Computed values

crystal & symmetry & system & functional & result \\
\hline
Co$_{3}$Cu$_{3}$Sn$_{2}$ & Amm2, #38 & (001)-plane biaxial strain: -1.5% & DFT (PBEsol) & maximum first-shell Sn–neighbour separation r$_{max}$ 2.716 angstrom; lattice strain perpendicular to the (001) planes 1.652 % \\
SnPbHf2O6 & Amm2 & - & r2SCAN meta-GGA & maximum first-shell Sn–neighbour separation r$_{max}$ 2.154 angstrom \\
La$_{2}$PbSnS$_{6}$ & P2$_{1}$/c, #14 & uniaxial strain ε = -2.4% along [100] & DFT (PBEsol) & maximum first-shell Sn–neighbour separation r$_{max}$ 2.793 angstrom; average transverse strain 0.811 % \\
Ti$_{3}$SnO$_{8}$ & C2/m, #12 & (001)-plane biaxial strain: -1.2% & DFT-LDA & maximum first-shell Sn–neighbour separation r$_{max}$ 2.039 angstrom; lattice strain perpendicular to the (001) planes 1.532 % \\